According to r2SCAN+U with independent particles and r2SCAN+U's gap, delafossite copper(I) ferrite (space group R-3m, rhombohedral) has an electronic permittivity by independent particles of 6.75, an absorption coefficient at 589 nm of 9.93 per μm and a limiting solar efficiency of a film 30 nm thick of 11.34 %.
According to r2SCAN+U with independent particles and r2SCAN+U's gap, VY2O5 (space group C2/c, monoclinic) has an electronic permittivity by independent particles of 4.24, an absorption coefficient at 589 nm of 0.00 per μm and a limiting solar efficiency of a film 30 nm thick of 1.15 %.
According to r2SCAN+U with independent particles and r2SCAN+U's gap, double perovskite barium manganese tungstate has an electronic permittivity by independent particles of 4.91 and an absorption coefficient at 589 nm of 0.00 per μm.
At the r2SCAN+U with independent particles and r2SCAN+U's gap level, Ti2Cr2LaCa3O12 (space group P1, triclinic) shows an electronic permittivity by independent particles of 16.09, an absorption coefficient at 589 nm of 4.38 per μm and a limiting solar efficiency of a film 50 nm thick of 0.2 %.
According to r2SCAN+U with independent particles and r2SCAN+U's gap, VDy2O5 (space group P21/c, monoclinic) has an electronic permittivity by independent particles of 4.45, an absorption coefficient at 589 nm of 0.15 per μm and a limiting solar efficiency of a film 50 nm thick of 2.4 %.
At the r2SCAN+U with independent particles and r2SCAN+U's gap level, Cu3Ca2O5 (space group Cmmm, orthorhombic) shows an electronic permittivity by independent particles of 6.35, an absorption coefficient at 589 nm of 30.05 per μm and a limiting solar efficiency of a film 30 nm thick of 12.7 %.